Computed values

## hafnium(IV) silicate (HfSiO₄) (space group F4̄3m, no. 216)
DFT-PBEsol results
length of lattice vector a: 8.200 angstrom